cobalt nickel oxide (Co3Ni2O8) in C2/m, (100) surface, d_slab = 4.4 Å by r2SCAN+rVV10 => work function 5.6 eV
hafnium vanadium indium carbide (HfV3In2C2) in P3m1, (11-20) surface, d_slab = 7.6 Å by HSE06 => work function 3.5 eV
scandium hafnium phosphide (ScHfP2) in R-3m, (10-10) surface, d_slab = 6.4 Å by HSE06 => work function 4.0 eV
Ti-Nb compound Ti2Nb, (001)-oriented film, approximately 13 Å thick, with Hf on the outermost Ti sites by PBEsol => work function 3.4 eV
calcium platinum germanide (CaPt4Ge2) in P42/mnm, (001) surface, d_slab = 3.9 Å by HSE06 => work function 4.1 eV
Ba-Rh-In compound BaRh2In, (10-10)-oriented film, about 12 Å thick, orientation given in the ordered crystal's axes, with iridium in place of the outermost rhodium by PBEsol => work function 3.4 eV
zirconium tantalum tin selenide (Zr2TaSnSe8), neutral V_{Se} (site 4 of 8) in a sheet, cell size N_atoms = 36 by r²SCAN => work function 5.2 eV
Sr-Au-Zn-Sn compound SrAu2ZnSn in I-4m2, (100) surface, d_slab = 6.6 Å by LDA => work function 3.7 eV